Calculated properties

According to GGA-PBE, orthorhombic GaPt2 (Pnma, orthorhombic) has a mass density of 16.64 g/cm3, an E_compound − E_competing phases of -7 meV/atom, a cohesive energy per atom of 5.10 eV/atom and a DOS at the Fermi level of 0.40 per eV per atom.
According to GGA-PBE, orthorhombic SnFeF7 (Cmc21, orthorhombic) has a ΔHf of -2.25 eV/atom.
According to GGA-PBE, orthorhombic Pt2Th (Pnma, orthorhombic) has a total magnetic moment per atom of 0.00 μ_B/atom.
According to r2SCAN meta-GGA, the (001) facet of orthorhombic Os2ReNb (Cmcm, orthorhombic) has a γ_surf of 2.56 J/m2.